{"compound": "Ba4SrTiNb2O12", "space_group": "R-3m", "method": "HSE", "theoretical least direct gap [eV]": 3.92}
{"compound": "Mg₂SnS₂Cl₄", "space_group": "P3̄m1, trigonal", "method": "HSE", "theoretical least direct gap [eV]": 2.79, "theoretical band gap with spin-orbit coupling [eV]": 2.49}